Calculations on a surface Si atom (bonded to 4 Ni and Si, and to Cl of the adsorbate; 0.1 Å above the adsorbate-free surface's top heavy atom) beside intact adsorbed MoOCl4 on bare, unpassivated NiSi(010) (space group No. 62, Pnma setting, b shortest) (adsorbate coverage of 0.89 per nm²) with RPBE ΔSCF on r2SCAN+rVV10 geometries (remark: its lab check passed, but had no case like this; the thin slab distorts; the surface is metastable, as it has a lower form; at best metastable, as a reacted form is lower) yield a Si 2p3/2 BE (vs. EF, one-point calibration to experiment) of 99.90 eV and a Si 2p3/2 relative binding energy (substrate line set to zero) of 0.23 eV.

With HSE06 ΔSCF on r2SCAN+rVV10 geometries, we obtain for a Si atom (in Cl5Si2; bonded to 3 Cl and Si) of the adsorbed product of the step Si-H* + Si2Cl6 → Si-Si(SiCl3)Cl2* + HCl (SiCl3 = trichlorosilyl) on Si(100)-(2×1), with one H on each dimer atom (coverage 0.85 per nm²) (remark: its lab check passed, but had no case like this; the product may have lower forms) a Si 2p3/2 BE (vs. E_vac of the adsorbate-free surface, one-point calibration to experiment) of 107.55 eV and a Si 2p3/2 relative binding energy (substrate line set to zero) of 3.64 eV.

With PBEsol ΔSCF on r2SCAN+rVV10 geometries, we obtain for a surface Si atom (bonded to 4 O, and to C of the adsorbate; 1.5 Å below the adsorbate-free surface's top heavy atom) beside intact adsorbed 1,3-dimethylimidazol-2-ylidene on dried amorphous SiO2, with strained, exposed Si and 1.4 free OH per nm² (coverage 0.69 per nm²) (remark: its lab check passed, but had no case like this; one small patch, and a learned potential made the glass; the surface is metastable, as it has a lower form) a Si 2p3/2 BE (vs. E_vac of the adsorbate-free surface, one-point calibration to experiment) of 108.45 eV and a Si 2p3/2 relative binding energy (substrate line set to zero) of -0.12 eV.

With PBEsol ΔSCF on r2SCAN+rVV10 geometries, we obtain for a surface Si atom (bonded to 3 Co and 2 Si, and to Al of the adsorbate; level with the adsorbate-free surface's top heavy atom; one of 3 alike) beside reacted AlEt3 (split into C2H5Al (on Co and Si) and 2 × C2H5 (on Si)) on bare CoSi2(111) slab whose topmost trilayer is Si–Co–Si (adsorbate coverage of 0.91 per nm²) (remark: its lab check passed, but had no case like this; other products may be lower) a Si 2p3/2 BE (vs. EF, one-point calibration to experiment) of 98.95 eV and a Si 2p3/2 relative binding energy (substrate line set to zero) of -0.63 eV.

With PBEsol ΔSCF on r2SCAN+rVV10 geometries, we obtain for a Si atom (bonded to 2 N and 2 C) of intact adsorbed SiMe2(NMe2)2 on bare, unpassivated (001) surface of the C54 polymorph of TiSi2 (adsorbate coverage of 0.64 per nm²) (remark: its lab check passed, but had no case like this; the thin slab distorts; the surface is metastable, as it has a lower form; the hole is probably overscreened in this small cell) a Si 2p3/2 BE (vs. EF, one-point calibration to experiment) of 102.03 eV and a Si 2p3/2 relative binding energy (substrate line set to zero) of 2.87 eV.

With r2SCAN ΔSCF on r2SCAN+rVV10 geometries, we obtain for a surface Si atom (bonded to 3 N, and to F of the adsorbate; 1.5 Å below the adsorbate-free surface's top heavy atom) beside reacted MoF6 (split into F5H2MoN (with NH2 from the slab, with no bond to the surface) and F (on Si)) on β-Si3N4(0001) with 6.0 NH2 and 6.0 NH per nm² (coverage 0.67 per nm²) (remark: its lab check passed, but had no case like this; other products may be lower) a Si 2p3/2 BE (vs. E_vac of the adsorbate-free surface, one-point calibration to experiment) of 105.30 eV, a Si 2p3/2 relative binding energy (substrate line set to zero) of 0.63 eV, a Si 2p3/2 initial-state shift vs. the substrate line of 0.27 eV and a final-state contribution to the Si 2p3/2 core-level shift relative to the substrate peak of 0.36 eV.